{"compound": "gaseous SiF3(OSiH3)", "system": "name: trifluoro(siloxy)silane", "method": "ωB97M-V//ωB97X-D3(BJ)", "remark": "not checked against measurements", "vertical ionization energy [eV]": 12.27, "adiabatic ionization energy [eV]": 11.21}
{"compound": "gaseous Fe(C2Me2)(CO)3", "system": "name: (2-butyne)tricarbonyliron", "method": "PBE0-D3(BJ)//ωB97X-D3(BJ)", "remark": "not checked against measurements; the double hybrid and the other functionals disagree", "vertical ionization energy [eV]": 8.05, "vertical electron affinity [eV]": 1.23, "adiabatic electron affinity [eV]": 1.57, "anion vertical detachment energy [eV]": 1.89}